DFT results

Within rev-vdW-DF2//r²SCAN+rVV10, a full inhibitor layer of trimethylamine (bound by NMe3 → C3H8N* + ½ H2) on clean Mo(110) (surface cell area 1.54 nm², 3.3 molecules nm⁻²) (remark: r2SCAN+rVV10 missed its lab check on layers' densities and losses; its electronic state is in doubt) is found to have a mean reaction energy per molecule of -0.93 eV and a reaction energy of putting back the most weakly held molecule of -0.56 eV.

Within transition-state theory on r²SCAN+rVV10, the reaction O-H* + O-WF5* → (O)2WF4* + HF (later ligand exchange; following O-H* + WF6 → O-WF5* + HF; the grafted W is bonded to one O of the surface) on hydroxylated α-Al2O3(0001), with 15.3 bridging OH per nm² (1.37 nm² cell) (remark: this method missed its lab check on barriers) is found to have a log10 of the rate constant of crossing the barrier in s⁻¹ (100 °C) of -3.7, a log10 of the rate constant of crossing the barrier in s⁻¹ (200 °C) of -0.5, a log10 of the rate constant of crossing the barrier in s⁻¹ (300 °C) of 1.5 and a log10 of the rate constant of crossing the barrier in s⁻¹ (400 °C) of 3.0.

Within HSE06 on r²SCAN+rVV10 geometries, bilayer 3R-WSe₂ with stacking sequence AbA-BcB from bottom to top (out-of-plane pressure of 4 GPa, stacking labeled bottom to top, anions in uppercase) (remark: not checked against measurements) is found to have a valence band maximum relative to the vacuum above (at Γ) of -5.186 eV, a share of the valence band maximum on layer 1 from the bottom of 46 %, a share of the valence band maximum on layer 2 from the bottom of 54 %, a conduction band minimum relative to the vacuum above (at K) of -3.607 eV, a share of the conduction band minimum on layer 1 from the bottom of 100 % and a share of the conduction band minimum on layer 2 from the bottom of 0.00 %.

An O atom (bonded to 1 Ga and 3 Zn; 3.16 Å from the defect) at an O vacancy holding one H (charge +1; as H on metal; the missing O was bonded to 2 Ga and 1 Zn; nearest metals Ga at 1.7 Å, Zn at 1.8 Å, Ga at 2.1 Å, Zn at 3.6 Å and In at 3.6 Å) in non-crystalline InGaZnO₄ formed by cooling at 3 kelvin per picosecond was studied in LAK on r²SCAN geometries (remark: such values missed their lab check; a learned potential made the glass; includes a lasting rearrangement of the glass), where its quadrupole coupling C_Q of ¹⁷O equals -2.21 MHz.

the gas-phase dissociation SnMe3(NHMe)⁻ → SnMe3 + NHMe⁻ was studied in ωB97M-V//ωB97X-D3(BJ) (remark: not checked against measurements; the ion is at best metastable), where its dissociation energy at 0 K equals 1.99 eV.

the gas-phase reaction H2 → 2 H was studied in a collision-limit estimate on PBE0-D3(BJ) with Lindemann falloff (remark: not checked against measurements), where its log10 of an upper bound on the rate constant in s⁻¹ (300 °C, in 100 Pa of N2) equals -30.1.

The reaction O-H* + Ru(EtCp)2 → O-Ru(EtCp)* + EtCpH (Ru(EtCp)2 = bis(ethylcyclopentadienyl)ruthenium) on amorphous Si₂N₂O functionalized with NH₂ at 1.7/nm², OH at 3.4/nm² and NH at 3.4/nm² (cell footprint 1.18 nm², gas pressure set to 10 Pa) was studied in transition-state theory on HSE06-D3(BJ)//r²SCAN+rVV10 (remark: r2SCAN+rVV10 missed its lab check on sticking probabilities; its edge-sharing tetrahedra may be unusually reactive; one patch of a glass that a learned potential made; the slab has a lower form), where its log10 of the net rate per site in s⁻¹, ignoring competing reactions (150 °C) equals -20.4, its log10 of the net rate per site in s⁻¹, ignoring competing reactions (250 °C) equals -15.6, its log10 of the net rate per site in s⁻¹, ignoring competing reactions (350 °C) equals -12.5 and its log10 of the net rate per site in s⁻¹, ignoring competing reactions (450 °C) equals -10.7.

Within LAK on r²SCAN geometries, an O atom (bonded to 2 In and 1 Ga; 1.65 Å from the defect) at interstitial H (charge -1; as a hydroxyl; nearest metals In at 2.6 Å, Ga at 2.7 Å, In at 2.8 Å, In at 2.9 Å and In at 2.9 Å) in amorphous multicomponent oxide with In, Ga and Zn cations in a mole ratio of 2:2:1 (remark: such values missed their lab check; a learned potential made the glass; the structure isn't a minimum in HSE06; metals trap two of the electrons, and in HSE06 such forms are almost never as stable as charge +1; includes a lasting rearrangement of the glass) is found to have a quadrupole coupling C_Q of ¹⁷O of -4.04 MHz.

Within harmonic transition-state theory on RPBE//rev-vdW-DF2, the AlH₂* + CuI* → AlH₂I* + Cu* step on the (001) surface of θ-CuAl₂ with Al termination (remark: the surface itself rearranges) is found to have a log10 of the forward rate constant in s⁻¹ (200 °C, per site at unit coverages) of 5.5, a log10 of the forward rate constant in s⁻¹ (300 °C, per site at unit coverages) of 6.7, a log10 of the forward rate constant in s⁻¹ (400 °C, per site at unit coverages) of 7.5 and a log10 of the backward rate constant in s⁻¹ (300 °C, per site at unit coverages) of 10.3.

Within r2SCAN meta-GGA, a Ga atom (bonded to 4 O; 3.08 Å from the defect) at an O vacancy (charge +2; the missing O was bonded to 1 Ga and 3 Zn; nearest metals Zn at 2.2 Å, Zn at 2.4 Å, Ga at 2.4 Å, Zn at 2.6 Å and Ga at 3.1 Å) in amorphous In-Ga-Zn oxide (In:Ga:Zn = 1:1:4) (remark: such values missed their lab check; a learned potential made the glass) is found to have a quadrupole coupling C_Q of ⁷¹Ga of 31.6 MHz and a field-gradient asymmetry η of 0.14.

AlH₂(CH₃) on the mixed aluminum/iridium-terminated IrAl (110) surface was studied in optB88-vdW//rev-vdW-DF2 (remark: the same calculation in rev-vdW-DF2 missed its lab check; a bond is so stretched that an adsorbate may be little more than its pieces), where its adsorption energy (negative if bound) equals -3.61 eV and its formation energy (against Al(s), CH4(g) and H2(g)) equals -2.20 eV.

gaseous TaHCl4 (name: tetrachlorohydridotantalum) was studied in ωB97M-V//ωB97X-D3(BJ) (remark: not checked against measurements), where its vertical ionization energy equals 10.85 eV, its adiabatic ionization energy equals 9.68 eV, its vertical electron affinity equals 1.90 eV, its adiabatic electron affinity equals 2.31 eV and its anion vertical detachment energy equals 2.76 eV.

an O vacancy decorated with 2 H atoms close to the a-Al₂O₃/bixbyite-In₂O₃(001) interface (4.7 Å from interface 1, on the bixbyite In₂O₃ side) was studied in HISS (remark: one site in one model; the passivant doesn't stay bonded at the defect; the same calculation in HSE06 missed its lab check), where its transition level above valence band of bixbyite In2O3 (+4/+2) equals 2.60 eV.

Within r²SCAN molecular dynamics, the recoil ejection of Ag from the surface of bare Ag(111) (kick along the outward normal to the Ag atom, which has 9 Ag-Ag bonds to the surface and is outermost, 0.86 nm² cell at 0 K, one trajectory after a recoil of 3.86 eV) is found to have a gain in potential energy (at 190.77 fs) of 3.25 eV and a gain in potential energy (at 244.77 fs) of 3.37 eV.

Within DFT (PBEsol), the band of the Mo-O stretch of O bonded to Mo and Si (mixed with the Si-O stretch of O bonded to Mo and Si; one mode per cell) at the reacting site before the step O-MoCl4* + NH3 → O-MoCl3(NH2)* + HCl (earlier: MoCl5 binds at O-H and loses Cl as HCl) on hydroxylated (101) face of α-cristobalite SiO₂ with 4.9 OH nm⁻² present as single silanols (supercell cross-section 1.6 nm²) (remark: such values missed their lab check in r2SCAN+rVV10) is found to have a harmonic wavenumber of 949 cm-1.

Within rev-vdW-DF2, the reaction CNH* → NH* + C* on Sc/Si-terminated ScSi(010) (axes c < a < b) (remark: the program warned about an electronic state) is found to have a C-N distance in the transition state (breaking bond) of 2.35 Å, a magnitude of the transition state's imaginary frequency (rigid slab) of 283 cm-1, a net Bader charge on the adsorbate in the transition state of -2.72 e and a zero-point correction to the forward barrier of -0.08 eV.

Within RPBE + transition-state theory with r²SCAN vibrations, Hf–vacancy pair on the Si sublattice in orthorhombic HfSi₂ (#63) (remark: the same calculation in r2SCAN missed its lab check on diffusion in compounds) is found to have a log10 of the defect's own diffusion coefficient in cm²/s at 300 °C (along c) of -11.5.

Within r2SCAN meta-GGA, a Zn atom (bonded to 4 O; 3.86 Å from the defect) at an O vacancy holding one H (charge +1; as H on metal; the missing O was bonded to 1 Ga and 2 Zn; nearest metals Ga at 1.9 Å, Zn at 2.0 Å, Zn at 2.8 Å, Zn at 3.0 Å and Zn at 3.3 Å) in amorphous multicomponent oxide with In, Ga and Zn cations in a mole ratio of 2:1:1 (remark: not checked against measurements; a learned potential made the glass; without the cell's charged background, about 0.2 eV higher per unit of positive charge; with the core hole its sign may differ) is found to have an initial-state Zn 1s binding-energy shift (relative to its element's mean in the defect-free film) of 0.06 eV and an initial-state Zn 1s binding-energy shift (relative to the same atom without the defect) of -0.10 eV.

Within HSE06 hybrid DFT, C_i near the SiO₂/4H-SiC interface, polar (0001) and (000-1) faces (0.7 Å into the 4H-SiC from interface 2, the C face, (000-1), of 4H-SiC against SiO2, bonded to 1 C + 3 Si at charge +2, bonded to 1 C + 1 H + 2 Si at charge -2, Fermi level at the VBM of 4H-SiC, against graphite) (remark: one site in one model; not checked against measurements) is found to have a formation energy (charge +2) of 2.33 eV, a formation energy (charge +1) of 2.86 eV and a formation energy (charge 0) of 4.05 eV.

Within scalar-relativistic r²SCAN, the isolated neutral B–Pb diatomic system (lowest electronic state found, classical scattering, repulsive part of the potential, vs. center-of-mass energy) (remark: not checked against measurements) is found to have a momentum-transfer cross section (at 100 eV) of 2.89 Å², a momentum-transfer cross section (at 300 eV) of 1.66 Å², a momentum-transfer cross section (at 1000 eV) of 0.801 Å² and a momentum-transfer cross section (at 3000 eV) of 0.360 Å².

gaseous SbHF (name: fluorohydridoantimony) was studied in r²SCAN-D4//ωB97X-D3(BJ) (remark: not checked against measurements), where its vertical ionization energy equals 8.84 eV, its adiabatic ionization energy equals 8.80 eV, its vertical electron affinity equals 1.21 eV, its adiabatic electron affinity equals 1.30 eV and its anion vertical detachment energy equals 1.34 eV.

Within rev-vdW-DF2, the band of the skeletal bend at N bonded to two C and two Hf (mixed with the rock of CH3 bonded to N; the higher in wavenumber of 2 such; one mode per cell) at the reacting site after the step SiMe3(NMe2) → SiMe3* + NMe2* on clean (1̄11) surface of HfO₂ in the monoclinic phase (supercell cross-section 1.3 nm²) (remark: such values missed their lab check in r2SCAN+rVV10; the product may have lower forms) is found to have a harmonic wavenumber of 528 cm-1.

the reaction Mo(NH)F2* → Mo(NH)F* + F* on Mo/N-terminated β-Mo2N(001) was studied in optB88-vdW//rev-vdW-DF2 (remark: the same calculation in rev-vdW-DF2 missed its lab check), where its activation barrier from the adsorbed reactant equals 0.39 eV.

Within r²SCAN-D4//ωB97X-D3(BJ), the gas-phase dissociative ionization e⁻ + BiMe2 → BiMe⁺ + CH3 + 2 e⁻ (remark: not checked against measurements) is found to have a thermochemical threshold energy at 0 K of 9.21 eV.

An N atom (bonded to 5 Ti at 2.07 to 2.18 Å; 2.7 Å from the defect's centre; in the electrode's outer plane) at Ti on Hf's site (2.6 Å into the amorphous HfO2 from the electrode's outer plane) in a stack of metal-insulator-metal stack (amorphous HfO₂, TiN(001) electrodes, O excess of 5.2 atoms/nm²) was studied in LAK ΔSCF on r²SCAN geometries (remark: atoms' shifts narrowly missed their lab check; one small model of the interface; the stack has a lower, rebuilt form), where its core-level N 1s binding-energy shift (relative to the same atom without the defect) equals -0.06 eV.

Within LAK, Li2Ta3N5 (C2/m) (r2SCAN structure, axes b < c < a) is found to have a mean Fermi velocity of 6.41 ×10⁵ m/s.

Within HSE06 ΔSCF on r²SCAN+rVV10 geometries, a C atom (in C6H18HfN3; bonded to 3 H and N; one of 6 alike) of the adsorbed product of the step Si-H* + Hf(NMe2)4 → Si-Hf(NMe2)3* + HNMe2 on H-terminated Si₀.₅Ge₀.₅(100)-(2×1) (one H per dimer atom) (surface coverage 0.82 nm⁻²) (remark: not checked against measurements; one random arrangement of the alloy; the product may have lower forms) is found to have a core-level C 1s binding-energy shift (relative to C bonded to 3 H and N in gaseous Hf(NMe2)4) of -0.20 eV.

Within HSE06 (relaxed in HSE06), O-vacancy defect in an a-Ga-Zn-O film composition of Ga:Zn = 2:1 (atomic) (E_F at CBM, ½O₂ as reference state, 168-atom structure no. 8) (remark: a learned potential made the glass; not checked against measurements; corrected for the glass's own relaxation) is found to have a formation energy at the most stable site (charge +2) of 3.61 eV.

Within rev-vdW-DF2, Ti(CH3CH(CH3)OH)(CH3CH(CH3)O)3(NH2) adsorbed on N/Ti-terminated TiN(100) is found to have a shortest bond from adsorbate Ti to surface N of 1.95 Å, a shortest bond from adsorbate Ti to surface Ti of 2.91 Å, a shortest bond from adsorbate O to surface Ti of 2.08 Å, a shortest bond from adsorbate N to surface Ti of 2.23 Å, a longest C-C bond length within the adsorbate of 1.53 Å and a longest Ti-O bond length within the adsorbate of 2.43 Å.

SiH₃SiHSiH₃ adsorbate on TaSi₂(101̄2), Si-terminated was studied in r²SCAN+rVV10//rev-vdW-DF2 (remark: the same calculation in rev-vdW-DF2 missed its lab check; an adsorbate has partly split; some starts fell apart, so it may be short-lived), where its formation energy (against SiH4(g) and H2(g)) equals -1.47 eV.

Within harmonic transition-state theory on RPBE//rev-vdW-DF2, CHNC(CH₃)NC(ads) → CNC(CH₃)NC(ads) + H(ads) on the Ru(101̄5) surface is found to have a log10 of the forward rate constant in s⁻¹ (200 °C) of 12.5, a log10 of the forward rate constant in s⁻¹ (300 °C) of 12.8, a log10 of the forward rate constant in s⁻¹ (400 °C) of 13.0 and a log10 of the backward rate constant in s⁻¹ (300 °C, per site at unit coverages) of 6.2.

Within r²SCAN-D4//ωB97X-D3(BJ), the reaction WO₂(OH)₂(g) + e⁻ → WO(OH)₂⁺(g) + O(g) + 2e⁻ (remark: not checked against measurements) is found to have a thermochemical threshold energy at 0 K of 15.03 eV.